Formula; Symmetry; Case; Theory; Remark; Result; observed
La₂IrNi; R3m; -; rVV10; doubtful; average Fermi velocity 2.229 10⁵ m/s; -
HgZnSe₂; R3m; -; DFT-r2SCAN; -; "crystal density 6.769 g/cm³; mean nearest-neighbour distance 2.525 Å; cell parameter a 4.169 Å; unit-cell parameter c 41.45 Å; average nearest-neighbor distance at the 4-coordinate Se site 2.570 Å"; -
Au₂ZnSiS₄; I4̄2m; -; PET-OMAD-S (machine-learned potential); -; ΔHf -0.3 eV per atom; -
eta-AuSn₄; Ccce; +1.6% [001] uniaxial strain; DFT-r2SCAN; -; "near-Fermi-level density of states (DOS, window half-width ≈ 0.2 eV) 0.410 states/eV per atom; E_strain 1.636 meV per atom; applied uniaxial stress (σ > 0 for tension) 1.170 GPa"; -
TaMoS3Te; P3m1; +2% biaxial strain in the (0001) plane, other dimensions held; DFT (LDA); -; "near-Fermi-level density of states (DOS, window half-width ≈ 0.2 eV) 0.623 states/eV per atom; maximum spin magnetic moment on a single atom 0.000 Bohr magnetons"; -
HfMoGe₂; R3̄m; -; DFT-PBEsol; -; ΔHf -0.1 eV per atom; -
C; Fd-3m; -; AIREBO (force field); without LO-TO splitting; ω_max(Γ) 1628 cm^-1; highest zone-centre phonon 1332 cm⁻¹ (diamond, single crystal, T2g, Raman)
ZrNbGe₂Sb₂; P4mm; -; mBEEF; -; calculated energy gap 0.0 eV; -